Computed values

| compound | symmetry | system | method | remark | result |
|---|---|---|---|---|---|
| ordered Mg0.2Hg0.4Zn0.4Te | I-4m2 | Au at the Mg position, on 1 of 5 sublattice sites | optB88-vdW | doubtful: it includes the strain energy of another functional's geometry | energy of substitution 2.53 eV |
| ScTeI | Pmmn | sheet, 3 layers | HSE06+D3 | - | mean nearest-neighbour distance 2.894 angstrom; geometric thickness (center to center of the outermost atoms) 24.00 angstrom; avg. interlayer spacing 8.819 angstrom |